DFT results

Within PBEsol, the (010) surface plane of triclinic Cu<sub>3</sub>Nb<sub>2</sub>O<sub>8</sub> (copper niobium oxide) [P-1, No. 2] (4.8 Å thick layer) (remark: not the ground state) is found to have a surface energy γ of 1.27 J/m^2.